1. amorphous SiO₂ with 4.1 OH/nm², MoF6 adsorbed on a full inhibitor layer of butylphosphonic acid (bound by BuPO3H2 + OH* → PC4H10O3* + H2O; 3.4 per nm²), 1.45 nm² cell, gas at 10 Pa: transition-state theory on rev-vdW-DF2//r²SCAN+rVV10 (remark: not checked against measurements; one patch of a glass that a learned potential made; the slab has a lower form; with estimated vibrations) lg θeq for molecular adsorption at 400 °C, with no reactions considered -9.6
2. amorphous Si₃N₄ with 4.3 NH₂ and 4.3 NH per 100 Å² of surface, GeH4 adsorbed, 1.16 nm² cell, gas at 10 Pa: transition-state theory on r²SCAN+rVV10 (remark: not checked against measurements; one patch of a glass that a learned potential made; the slab has a lower form) lg θeq for molecular adsorption at 250 °C, with no reactions considered -8.0
3. clean Ru(0001), bis(ethylcyclopentadienyl)ruthenium adsorbed on a full inhibitor layer of chlorotrimethylsilane (bound by SiMe3Cl → SiC3H8Cl* + ½ H2; 1.9 per nm²), less one molecule per cell,, 1.57 nm² cell, gas at 10 Pa: transition-state theory on optB88-vdW//r²SCAN+rVV10 (remark: not checked against measurements; the inhibitors move aside, over an unknown barrier; the reference layer relaxed to a lower form; with estimated vibrations) lg θeq for molecular adsorption at 250 °C, with no reactions considered 0.0
4. clean W(110), tetrakis(dimethylamido)hafnium adsorbed on a full inhibitor layer of methanethiol (bound by MeSH → CH3S* + ½ H2; 8.1 per nm²), 1.48 nm² cell, gas at 10 Pa: transition-state theory on optB88-vdW//r²SCAN+rVV10 (remark: not checked against measurements; with estimated vibrations) lg θeq for molecular adsorption at 250 °C, with no reactions considered -7.0
5. amorphous Al₂O₃ with 7.2 OH/nm², isopropoxodimethylaluminium adsorbed on a full inhibitor layer of acetic acid (bound by AcOH + OH* → C2H3O2* + H2O; 5.4 per nm²), 1.11 nm² cell, gas at 10 Pa: transition-state theory on optB88-vdW//r²SCAN+rVV10 (remark: not checked against measurements; one patch of a glass that a learned potential made; the reference layer relaxed to a lower form; the slab has a lower form; with estimated vibrations) lg θeq for molecular adsorption at 250 °C, with no reactions considered -4.5
6. clean TiN(100), bis(ethylcyclopentadienyl)ruthenium adsorbed on a full inhibitor layer of acetic acid (bound by AcOH → C2H3O2* + ½ H2; 5.6 per nm²), 1.78 nm² cell, gas at 10 Pa: transition-state theory on r²SCAN+rVV10 (remark: not checked against measurements; with estimated vibrations) lg θeq for molecular adsorption at 250 °C, with no reactions considered -9.2